{"formula": "Mo7W2Ir3Pt3Al9", "sg": "P1, triclinic", "xc": "r²SCAN", "E_f [eV atom⁻¹]": -0.24}
{"formula": "VSnS4", "sg": "P2/c, monoclinic", "case": "2D form, 1 ML", "xc": "HSE06+D3(BJ)", "remark": "doubtful: it includes the strain energy of another functional's geometry", "E_f [eV atom⁻¹]": -0.64}
{"formula": "BaPdSn3", "case": "(100) film, about 10 Å thick, with Pt for the outermost Pd", "xc": "SG4", "vacuum work function [eV]": 3.69}
{"formula": "MgPb2SnSe4", "sg": "C2/m, monoclinic", "case": "(010) facet, 8.3 Å thick", "xc": "GGA-PBEsol", "electron affinity χ [eV]": 3.69}
{"formula": "Ga2B3P5", "sg": "Imm2, orthorhombic", "case": "neutral P vacancy (VP) (next to 3 B), 30-atom supercell, referenced to the pure elements", "xc": "HSE06", "remark": "doubtful: it includes the strain energy of another functional's geometry", "E_f [eV]": 3.63}
{"formula": "Mo3B2", "sg": "P4/mbm", "case": "Al substituting for Mo (6-fold site), 1 in 18", "xc": "HSE12s", "density of states N(E) averaged over approximately EF ± 0.4 eV [states/eV per atom]": 0.367}
{"formula": "Ti2WCo3Ge3", "sg": "Amm2, orthorhombic", "case": "(010) facet, 10.5 Å thick", "xc": "HSEsol", "theoretical band gap [eV]": 0.00}
{"formula": "Nb6VPt", "sg": "I4/mmm, tetragonal", "xc": "GGA-PBEsol", "remark": "without LO-TO splitting", "ω_max(Γ) [cm⁻¹]": 253}
{"formula": "IrCoPtAl", "sg": "P4mm", "case": "(110) surface, 7.8 Å film", "xc": "HSE06", "remark": "doubtful: it includes the strain energy of another functional's geometry", "surface energy [J m⁻²]": 2.10}
{"formula": "Sc6WSb2", "sg": "P31m, trigonal", "case": "neutral Sb vacancy (VSb), 27-atom supercell, referenced to the pure elements", "xc": "r²SCAN", "E_f [eV]": 4.04}
{"formula": "PtPd5", "sg": "C2/m", "case": "(010) surface, 16.5 Å film", "xc": "optB86b-vdW", "remark": "doubtful: it includes the strain energy of another functional's geometry", "surface energy [J m⁻²]": 2.03}
{"formula": "Sc2S", "sg": "P4/nmm, tetragonal", "case": "(101) facet, 10.1 Å thick", "xc": "LDA", "remark": "doubtful: it includes the strain energy of another functional's geometry", "surface energy [J m⁻²]": 1.57}
{"formula": "TaNbV2O10", "sg": "P1, triclinic", "case": "neutral O vacancy (Vac(O)) (site 1 of 10), 28-atom supercell, referenced to the pure elements", "xc": "r²SCAN", "E_f [eV]": 1.80}
{"formula": "Pb4SnS4Se", "sg": "C2/m, monoclinic", "xc": "HSE06", "theoretical max. energy gap near EF [eV]": 0.575, "theoretical occupied-unoccupied gap [eV]": 0.575}
{"formula": "Zn2SiO4-II", "case": "Mn-on-Si substitution (MnSi), on 1 of 4 sublattice sites", "xc": "r²SCAN", "cell spin magnetic moment [μB]": 2.999, "maximum atom-resolved spin moment [μB]": 2.752}
{"formula": "MgZrRhZn", "sg": "F-43m", "case": "neutral Rh-on-Zr antisite, 32-atom cell, from the pure elements", "xc": "r²SCAN", "E_f [eV]": 0.69}
{"formula": "KNaNbOF5", "sg": "P4/nmm, tetragonal", "case": "(100) facet, 6.0 Å thick", "xc": "r²SCAN", "theoretical minimum direct band gap [eV]": 5.332}
{"formula": "Zr8N2O3", "sg": "C2/m", "xc": "HSE06", "density of states N(E) averaged over approximately EF ± 0.4 eV [states/eV per atom]": 0.286}
{"formula": "AgHS", "sg": "Aem2, orthorhombic", "case": "2D form, 4 ML", "xc": "r2SCAN+rVV10", "E_vac − E_VBM [eV]": 5.42}
{"formula": "Au4AgCu2", "sg": "Pbam, orthorhombic", "case": "neutral Ag-on-Cu antisite defect (AgCu), 28-atom supercell, referenced to the pure elements", "xc": "MACE-MPA-0 (machine-learned potential)", "E_f [eV]": 0.20}
{"formula": "Ta5Ru6Pt", "sg": "Immm, orthorhombic", "case": "(001) facet, 19.0 Å thick", "xc": "optPBE-vdW", "vacuum work function [eV]": 4.81}
{"formula": "Pb2OF2", "sg": "P42/nmc, tetragonal", "case": "(100) facet, 8.2 Å thick", "xc": "r2SCAN+rVV10", "E_vac − E_VBM [eV]": 6.59}
{"formula": "SrHBr2", "sg": "Pm, monoclinic", "xc": "r²SCAN", "volume per atom [Å^3/atom]": 26.6}
{"formula": "CrAuF6", "sg": "R-3, rhombohedral", "xc": "r2SCAN+rVV10", "maximum atom-resolved spin moment [μB]": 2.244}
{"formula": "SrCaCu2P2", "sg": "P-3m1", "case": "(11-20) surface, 4.0 Å film", "xc": "GGA-PBEsol", "electron affinity χ [eV]": 2.65}
{"formula": "Ba2Nb5O9", "sg": "P4/mmm, tetragonal", "case": "Gd-on-Ba substitution (GdBa), on 1 of 4 sublattice sites", "xc": "r²SCAN", "density of states N(E) averaged over approximately EF ± 0.4 eV [states/eV per atom]": 0.384, "spin polarisation in the vicinity of the Fermi level [%]": -39.91, "cell spin magnetic moment [μB]": 6.841, "maximum atom-resolved spin moment [μB]": 6.866}
{"formula": "L12 Ni3Sn", "sg": "Pm-3m, cubic", "case": "Zr-on-Ni substitution (ZrNi), on 1 of 24 sublattice sites", "xc": "GGA-PBEsol", "density of states N(E) averaged over approximately EF ± 0.4 eV [states/eV per atom]": 0.652}
{"formula": "Sn2Si9C", "sg": "P3m1, trigonal", "xc": "MS-B86bl", "density of states N(E) averaged over approximately EF ± 0.4 eV [states/eV per atom]": 0.151}
{"formula": "Ag2HgSnTe4", "sg": "I-42m, tetragonal", "case": "Li-on-Hg substitution (LiHg), on 1 of 4 sublattice sites", "xc": "HSE06", "remark": "doubtful: it includes the strain energy of another functional's geometry", "substitutional energy [eV]": -0.70}
{"formula": "La6CO5", "sg": "C2/m, monoclinic", "case": "(010) facet, 5.5 Å thick", "xc": "HISS", "vacuum work function [eV]": 2.63}
{"formula": "KNbO3", "sg": "P4mm", "case": "Sb substituting for Nb, 25% Sb", "xc": "r2SCAN+SOC", "theoretical max. energy gap near EF [eV]": 2.670, "theoretical occupied-unoccupied gap [eV]": 2.670}
{"formula": "YFeF6", "sg": "C2/m, monoclinic", "case": "(100) facet, 10.5 Å thick", "xc": "HISS", "electron affinity χ [eV]": 6.26}